Formula & Theory & Remark & E$_{TS}$ − E$_{IS}$, with the reactants adsorbed separately as the initial state [eV] \\
\hline
the reaction cyclo[C(CH)CCCCHCH]* + O* → cyclo[C(C)CCCCHCH]* + OH* on Ru(10-15) & r²SCAN+rVV10//rev-vdW-DF2 & the same calculation in rev-vdW-DF2 missed its lab check & 1.67 \\
the reaction CH3CH2C(O)CCHC* + O* → CH3CHC(O)CCHC* + OH* on Mo(110) & optB88-vdW//rev-vdW-DF2 & the same calculation in rev-vdW-DF2 missed its lab check & 1.33 \\